Simulation summary

Crystal  Space group  System  Method  Remark  Result
ScF$_3$(100) slab at its fivefold-coordinated site  -  ligand transfer F* + BCl3 → Cl* + BFCl2, which hands Cl to a top Sc atom (originally bonded to 5 F; already with 2 Cl in place of as many F), cell area 1.62 nm²  ωB97M-V//r²SCAN+rVV10  r2SCAN+rVV10 missed its lab check on barriers; a higher saddle may lie on the way; other bonds change too; the saddle covers only a later part of the step  E(TS) − E(adsorbed state) 0.29 eV; transition-state energy relative to the separated reactants -1.02 eV; overall energy barrier, desorption included (largest energy rise from any state to any later state) 1.33 eV
GaN  -  $\mathrm{Ca_{Ga}}$-$\mathrm{Sn_{Ga}}$, charge +1, spin 1/2, about C1 symmetry, nucleus: Ga with 4 N at 1.92 to 1.95 Å, 1.95 Å from the atom with the most spin  r²SCAN on HSE06 geometries  -  nuclear quadrupole coupling constant (NQCC) of gallium-69 17.0 MHz; net unpaired spin inside the atomic Voronoi polyhedron -0.008 electrons
amorphous Ga2O3  -  O atom (bonded to 3 Ga; 3.88 Å from the defect) at an O vacancy (charge 0; the missing O was bonded to 4 Ga; nearest metals Ga at 1.2 Å, Ga at 1.7 Å, Ga at 2.2 Å, Ga at 2.5 Å and Ga at 3.5 Å)  DFT-r2SCAN  not checked against measurements; a learned potential made the glass; with the core hole its sign may differ  initial-state contribution to the O 1s binding energy shift from the average over O atoms in the defect-free film -0.33 eV; defect-induced initial-state shift in the O 1s binding energy of the same atom -0.14 eV
the gas-phase ligand exchange SiF4 + SiH2I2 → SiF3I + SiH2FI  -  -  PW6B95-D3(BJ)//ωB97X-D3(BJ)  not checked against measurements  reaction enthalpy ΔH$_r$ (298 K) 27.2 kJ/mol
hydrogen-passivated Si(100)-2×1 surface with one hydrogen atom on each dimer atom  -  etch step Br2(g) → Br (held as an anion, near the surface but with no covalent bond to it) + Br (on a further Si and its neighbour Si), with the surface's Si-Si parted (the first reaction of Br2 near the Si-Si dimer bond of (*Si)2(*SiH)SiBr), in-plane cell area of 1.18 nm²  r²SCAN+rVV10  -  dipole change Δμ per cell along the outward surface normal (TS minus starting surface) -0.58 e Å; charge q on the reacting Si at the TS geometry by Hirshfeld partitioning 0.09 e; μ$_⊥$(products adsorbed) − μ$_⊥$(initial surface) per cell, positive toward the vacuum -0.76 e Å
HCOOH* → HCO* + OH* on CO/Mo(110) (CO precoverage = 7.1 nm⁻²)  -  A = 1.12 nm²  r²SCAN+rVV10//rev-vdW-DF2  the same calculation in rev-vdW-DF2 missed its lab check on clean surfaces' barriers; any barrier to entering the layer is left out  transition-state energy referenced to the vapour-phase reactant -1.15 eV
amorphous HfO2  -  reaction Hf-O + H2S → Hf-SH + H-O of one molecule with one Hf-O bond, at one 2.01 Å bond picked as typical, with the attacked Hf bonded to 5 O, and the leaving O to 3 Hf at angles of 104° and 137° to the bond  r²SCAN+rVV10  a learned potential made the glass; other bonds change too; the attacked bond doesn't fully break  zero-point correction to E$_{TS}$, with the free gas and the empty glass as reference 0.09 eV; zero-point energy correction to the reaction energy (relative to the free gas and the empty glass) 0.20 eV
ZrN  Fm-3m  Mo on Zr's site at the coherent twin boundary through the cations on (111)  DFT-r2SCAN  -  Bader charge of Mo at the site nearest the fault plane 1.04 e; d$_{NN}$(Mo), site closest to fault plane 2.302 angstrom; Bader charge on Mo in the bulk-like region far from the fault 1.12 e; nearest-neighbor distance of Mo far from the fault 2.311 angstrom; defect relaxation volume away from the fault, in the bulk-like region -3.8 Å3
rupture of the silicon-silicon bond in SiH(OSiH$_3$)$_2$-SiH$_3$ (a molecular model of native oxide on Si) on attack by the NH$_2$O⁻ ion in water  -  3 additional explicit water molecules, 1 M etchant, associative mechanism  r²SCAN-D4/SMD//B3LYP-D4  this method missed its lab check; in ωB97M-V/SMD it lies below a neighboring minimum, so is no barrier from that side  ΔG at 25 °C from the separated reactants to the first transition state (Si–O bond formation with hydrogen transfer) 24.7 kJ/mol
an O vacancy with added S near the interface of amorphous SiO2 on amorphous InGaZnO4  -  0.3 Å into the amorphous SiO2 from interface 1  HISS  one site in one model; a nearby site is lower; a lower state of another sort isn't counted; includes a wider rearrangement of the stack; its depth differs with its charge; not checked against measurements  ΔE$_r$ of passivation with orthorhombic S$_8$ as source (ΔE$_r$ < 0 exothermic), E$_F$ = midgap of a-InGaZnO$_4$ 0.72 eV; energy of the passivation reaction with H$_2$S that releases H$_2$ (negative = exothermic), E$_F$ at midgap of amorphous InGaZnO$_4$ 1.21 eV
H diffusion along the coincidence interface of Ir(111) with TiN(001)  -  16:11 coincidence cell, rotation angle 4.3°, TiN strained by 3.6% and 0.3%  DFT-PBEsol  the same calculation in r2SCAN missed its lab check; an idealized interface  [-101] diffusion activation energy, migration plus any defect formation 0.30 eV; [1-21] diffusion activation energy, migration plus any defect formation 0.30 eV; activation energy in the easiest direction minus the bulk value -0.13 eV; effective boundary activation energy with segregation, Q$_{gb}$ + E$_{seg}$, minus the bulk activation energy (lowest-Q direction) -0.91 eV
hexafluoroacetylacetone (enol) adsorbed on a free monolayer of WSe2  -  coverage 0.66 per nm², intact  r²SCAN+rVV10  not checked against measurements  adsorption energy, negative when adsorption is favourable -0.58 eV